With PBEsol, we obtain for BaPdAl3 (I4mm) an E_f of -0.48 eV per atom.
Calculations on LuNiP (P-6m2) with r2SCAN yield an E_f of -1.29 eV per atom.